PET-OMat-S (machine-learned potential) predicts that Bi1 In2 P1 (space group P-4m2) has an average lattice thermal conductivity at 300 K of 3.892 W m-1 K-1, a phonon thermal conductivity κ<sub>ph</sub> in the plane normal to c at 300 K of 4.218 W m-1 K-1, a κ<sub>L</sub> along the c axis at 300 K of 3.240 W m-1 K-1 and an average κ<sub>L</sub> at 300 K (isotopically pure) of 3.894 W m-1 K-1.
DFT-PBEsol predicts that Ag1 Al1 Hg2 Se4 (space group I-42m) (remark: doubtful: two programs disagree under PBEsol) has an average lattice thermal conductivity at 300 K of 0.675 W m-1 K-1, a phonon thermal conductivity κ<sub>ph</sub> in the plane normal to c at 300 K of 0.716 W m-1 K-1, a κ<sub>L</sub> along the c axis at 300 K of 0.594 W m-1 K-1 and an average κ<sub>L</sub> at 300 K (isotopically pure) of 0.676 W m-1 K-1.